According to r2SCAN with a full core hole, an O atom (neighbours Zn at 1.95 Å (which has 4 O), In at 2.05 Å (5 O), In at 2.06 Å (6 O)) in amorphous In-Ga-Zn-O (In:Ga:Zn = 3:1:2) (sample 7, generated by quenching, no defect introduced, smeared by 1 eV, energy axis anchored to the peak position measured for ZnO) (remark: not checked against measurements; a learned potential made the glass) has a maximum cross-section σ_max of the 1st of 2 O K-edge absorption peaks of 0.89 Mb and a peak absorption cross section at the oxygen K edge (2nd peak out of 2) of 0.90 Mb.
According to r2SCAN with half a core hole, an O atom (neighbours Ga at 1.85 Å (which has 4 O), Ga at 1.88 Å (4 O), Zn at 1.94 Å (4 O)) in amorphous GaZnO_x (Ga/Zn = 1/1) (sample 1, generated by quenching, no defect introduced, smeared by 1 eV, energy axis anchored to the peak position measured for ZnO) (remark: not checked against measurements; a learned potential made the glass) has a height of the only peak in the O K-edge absorption cross-section of 1.36 Mb.
According to LAK with a full core hole on r2SCAN geometries, an O atom (neighbours Zn at 1.92 Å (which has 4 O), Zn at 1.95 Å (3 O), Zn at 2.04 Å (4 O), Zn at 2.08 Å (4 O); 3.32 Å from the defect) at an O vacancy (charge 0; the missing O was bonded to 1 In and 3 Zn; nearest metals Zn at 1.7 Å, In at 1.8 Å, Zn at 2.1 Å, Zn at 2.2 Å and Zn at 3.2 Å) in amorphous In-Zn oxide (In:Zn = 1:5) (1 eV broadening, energy scale calibrated to ZnO's measured peak) (remark: not checked against measurements; a learned potential made the glass; includes a lasting rearrangement of the glass) has a maximum cross-section σ_max of the 1st of 3 O K-edge absorption peaks of 0.66 Mb, a peak absorption cross section at the oxygen K edge (2nd peak out of 3) of 0.98 Mb and an oxygen K-edge X-ray absorption cross section at peak 3 of 3 of 0.49 Mb.
According to LAK with a full core hole on r2SCAN geometries, an O atom (neighbours In at 2.12 Å (which has 4 O), In at 2.15 Å (5 O), Zn at 2.15 Å (4 O); 2.22 Å from the defect) at an O vacancy (charge +2; the missing O was bonded to 1 In, 1 Ga and 1 Zn; nearest metals In at 1.8 Å, Zn at 2.1 Å, Ga at 2.5 Å, Zn at 2.8 Å and Zn at 3.1 Å) in amorphous InGaZnO4 of low density (5.24 g/cm³) (1 eV broadening, energy scale calibrated to ZnO's measured peak) (remark: not checked against measurements; a learned potential made the glass; includes a lasting rearrangement of the glass) has a maximum cross-section σ_max of the 1st of 4 O K-edge absorption peaks of 1.02 Mb, a peak absorption cross section at the oxygen K edge (2nd peak out of 4) of 0.90 Mb, an oxygen K-edge X-ray absorption cross section at peak 3 of 4 of 0.79 Mb and an O K-edge XAS peak cross-section (peak 4 of 4) of 0.48 Mb.
According to LAK with a full core hole on r2SCAN geometries, an O atom (neighbours Ga at 1.80 Å (which has 4 O), Ga at 1.86 Å (4 O), Zn at 1.99 Å (4 O)) in amorphous GaZnO_x (Ga/Zn = 5/1) (sample 3, generated by quenching, no defect introduced, smeared by 1 eV, energy axis anchored to the peak position measured for ZnO) (remark: not checked against measurements; a learned potential made the glass) has a maximum cross-section σ_max of the 1st of 3 O K-edge absorption peaks of 0.93 Mb, a peak absorption cross section at the oxygen K edge (2nd peak out of 3) of 0.94 Mb and an oxygen K-edge X-ray absorption cross section at peak 3 of 3 of 0.39 Mb.
At the r2SCAN with a full core hole level, an O atom (neighbours Ga at 1.88 Å (which has 5 O), Zn at 1.93 Å (4 O), In at 2.13 Å (5 O); 1.88 Å from the defect) at an O vacancy (charge +2; the missing O was bonded to 2 In and 1 Zn; nearest metals Zn at 2.2 Å, In at 2.3 Å, In at 2.9 Å, Ga at 3.0 Å and In at 3.6 Å) in amorphous In-Ga-Zn-O (In:Ga:Zn = 10:1:1) (broadening width 1 eV, energies corrected to reproduce the experimental peak in ZnO) (remark: not checked against measurements; a learned potential made the glass) shows a maximum cross-section σ_max of the 1st of 4 O K-edge absorption peaks of 1.24 Mb, a peak absorption cross section at the oxygen K edge (2nd peak out of 4) of 0.74 Mb, an oxygen K-edge X-ray absorption cross section at peak 3 of 4 of 0.56 Mb and an O K-edge XAS peak cross-section (peak 4 of 4) of 0.50 Mb.
According to LAK with a full core hole on r2SCAN geometries, an O atom (neighbours Ga at 1.91 Å (which has 4 O), In at 2.16 Å (6 O), In at 2.19 Å (6 O), In at 2.30 Å (6 O)) in amorphous In-Ga-Zn-O (In:Ga:Zn = 2:1:3) (sample 6, generated by quenching, no defect introduced, smeared by 1 eV, energy axis anchored to the peak position measured for ZnO) (remark: not checked against measurements; a learned potential made the glass) has a maximum cross-section σ_max of the 1st of 2 O K-edge absorption peaks of 0.82 Mb and a peak absorption cross section at the oxygen K edge (2nd peak out of 2) of 0.96 Mb.
At the LAK with a full core hole on r2SCAN geometries level, an O atom (neighbours Ga at 1.88 Å (which has 4 O), Zn at 2.07 Å (4 O), In at 2.10 Å (4 O), Zn at 2.49 Å (5 O); 2.48 Å from the defect) at an O vacancy (charge +2; the missing O was bonded to 1 In, 1 Ga and 2 Zn; nearest metals In at 2.2 Å, Zn at 2.3 Å, Ga at 2.5 Å, Zn at 2.6 Å and In at 3.6 Å) in amorphous In-Ga-Zn-O (In:Ga:Zn = 3:2:1) (broadening width 1 eV, energies corrected to reproduce the experimental peak in ZnO) (remark: not checked against measurements; a learned potential made the glass; includes a lasting rearrangement of the glass) shows a maximum cross-section σ_max of the 1st of 2 O K-edge absorption peaks of 1.31 Mb and a peak absorption cross section at the oxygen K edge (2nd peak out of 2) of 0.94 Mb.
According to r2SCAN with a full core hole, an O atom (neighbours Ga at 1.89 Å (which has 5 O), Zn at 2.07 Å (5 O), Zn at 2.09 Å (4 O), In at 2.14 Å (5 O)) in amorphous In-Ga-Zn-O (In:Ga:Zn = 2:1:1) (sample 6, generated by quenching, no defect introduced, smeared by 1 eV, energy axis anchored to the peak position measured for ZnO) (remark: not checked against measurements; a learned potential made the glass) has a maximum cross-section σ_max of the 1st of 2 O K-edge absorption peaks of 1.20 Mb and a peak absorption cross section at the oxygen K edge (2nd peak out of 2) of 0.96 Mb.